Computed values

HSE06 on r2SCAN geometries predicts that an O atom (bonded to 3 In and 1 Ga; 3.00 Å from the defect) at an O vacancy holding two H (charge +2; as one H on metal and a hydroxyl; the missing O was bonded to 2 In and 2 Ga; nearest metals Ga at 1.8 Å, In at 2.4 Å, Ga at 2.4 Å, In at 2.4 Å and Ga at 3.4 Å) in amorphous ternary oxide containing indium and gallium in a mole ratio of 3 to 1 (remark: such values missed their lab check; a learned potential made the glass) has a ¹⁷O quadrupolar coupling constant C_Q of -3.51 MHz.
LAK on r2SCAN geometries predicts that an O atom (bonded to 1 In and 2 Zn; to 2 In and 2 Zn without the defect; 1.78 Å from the defect) at an O vacancy holding two H (charge +2; as one H on metal and a hydroxyl; the missing O was bonded to 2 In and 1 Zn; nearest metals Zn at 1.9 Å, In at 2.0 Å, In at 2.0 Å, In at 3.2 Å and Zn at 3.9 Å) in amorphous ternary oxide containing indium and zinc in a mole ratio of 1 to 2 (remark: such values missed their lab check; a learned potential made the glass) has a ¹⁷O quadrupolar coupling constant C_Q of 4.32 MHz.
r2SCAN gives an O atom (bonded to 1 In and 2 Ga at 1.82 to 2.13 Å) in amorphous ternary oxide containing indium and gallium in a mole ratio of 1 to 5 (defect-free, melt-quenched sample 5) (remark: such values missed their lab check; a learned potential made the glass) a ¹⁷O quadrupolar coupling constant C_Q of 6.45 MHz and an EFG tensor asymmetry of 0.17.
LAK on r2SCAN geometries predicts that an O atom (bonded to 1 In and 2 Ga; 2.44 Å from the defect) at an O vacancy (charge +2; the missing O was bonded to 1 In, 2 Ga and 1 Zn; nearest metals In at 2.3 Å, Zn at 2.4 Å, Ga at 2.6 Å, Ga at 2.7 Å and Ga at 3.1 Å) in amorphous multicomponent oxide with In, Ga and Zn cations in a mole ratio of 3:2:1 (remark: such values missed their lab check; a learned potential made the glass) has a ¹⁷O quadrupolar coupling constant C_Q of 4.52 MHz.
LAK on r2SCAN geometries gives an O atom (bonded to 2 In and 2 Zn; 3.23 Å from the defect) at an O vacancy (charge +2; the missing O was bonded to 2 In, 1 Ga and 1 Zn; nearest metals In at 2.3 Å, Zn at 2.5 Å, Ga at 2.8 Å, In at 2.8 Å and Ga at 3.0 Å) in amorphous multicomponent oxide with In, Ga and Zn cations in a mole ratio of 1:1:2 (remark: such values missed their lab check; a learned potential made the glass) a ¹⁷O quadrupolar coupling constant C_Q of 1.49 MHz.
LAK on r2SCAN geometries predicts that an O atom (bonded to 2 Ga and 1 Zn; 3.36 Å from the defect) at an O vacancy (charge 0; the missing O was bonded to 2 Ga and 1 Zn; nearest metals Zn at 1.3 Å, Ga at 1.6 Å, Ga at 2.8 Å, Ga at 3.2 Å and Ga at 3.5 Å) in amorphous ternary oxide containing gallium and zinc in a mole ratio of 2 to 1 (remark: such values missed their lab check; a learned potential made the glass; includes a lasting rearrangement of the glass) has a ¹⁷O quadrupolar coupling constant C_Q of -5.07 MHz.
r2SCAN predicts that an O atom (bonded to 3 In and 1 Zn; 2.69 Å from the defect) at interstitial H (charge -1; as a hydroxyl; nearest metals Zn at 2.6 Å, Ga at 2.7 Å, In at 2.7 Å, In at 2.7 Å and Zn at 3.1 Å) in amorphous multicomponent oxide with In, Ga and Zn cations in a mole ratio of 2:1:1 (remark: such values missed their lab check; a learned potential made the glass; it may ionize in a larger cell; metals trap two of the electrons, and in HSE06 such forms are almost never as stable as charge +1) has a ¹⁷O quadrupolar coupling constant C_Q of 2.12 MHz and an EFG tensor asymmetry of 0.16.
r2SCAN gives an O atom (bonded to 1 In and 2 Ga; 3.60 Å from the defect) at interstitial H (charge +1; as a hydroxyl; nearest metals Zn at 2.4 Å, Ga at 2.6 Å, In at 2.7 Å, Ga at 2.9 Å and Ga at 3.3 Å) in amorphous multicomponent oxide with In, Ga and Zn cations in a mole ratio of 1:4:1 (remark: such values missed their lab check; a learned potential made the glass) a ¹⁷O quadrupolar coupling constant C_Q of 6.05 MHz and an EFG tensor asymmetry of 0.49.
LAK on r2SCAN geometries predicts that an O atom (bonded to 1 In, 1 Ga and 1 Zn; 3.16 Å from the defect) at an O vacancy (charge 0; the missing O was bonded to 2 In and 1 Ga; nearest metals In at 1.5 Å, Ga at 1.7 Å, Zn at 2.5 Å, In at 2.7 Å and Ga at 3.0 Å) in amorphous InGaZnO4 of low density (4.75 g/cm³) (remark: such values missed their lab check; a learned potential made the glass; includes a lasting rearrangement of the glass) has a ¹⁷O quadrupolar coupling constant C_Q of 3.24 MHz.
r2SCAN gives an O atom (bonded to 1 Ga and 2 Zn; 3.90 Å from the defect) at interstitial H (charge +1; as a hydroxyl; nearest metals Ga at 2.4 Å, Ga at 2.5 Å, Ga at 2.5 Å, Zn at 3.0 Å and Ga at 3.1 Å) in amorphous Ga-Zn oxide (Ga:Zn = 5:1) (remark: such values missed their lab check; a learned potential made the glass) a ¹⁷O quadrupolar coupling constant C_Q of 4.91 MHz and an EFG tensor asymmetry of 0.74.
HSE06 on r2SCAN geometries gives an O atom (bonded to 2 In and 1 Ga at 1.83 to 2.16 Å) in amorphous ternary oxide containing indium and gallium in a mole ratio of 1 to 1 (defect-free, melt-quenched sample 7) (remark: such values missed their lab check; a learned potential made the glass) a ¹⁷O quadrupolar coupling constant C_Q of 6.41 MHz.
LAK on r2SCAN geometries predicts that an O atom (bonded to 3 Ga; 3.24 Å from the defect) at an O vacancy holding two H (charge 0; as two H on metals; the missing O was bonded to 3 Ga; nearest metals Ga at 1.9 Å, Ga at 2.2 Å, Ga at 2.6 Å, Ga at 2.7 Å and Ga at 2.9 Å) in a-Ga2O3 (remark: such values missed their lab check; a learned potential made the glass) has a ¹⁷O quadrupolar coupling constant C_Q of 5.52 MHz.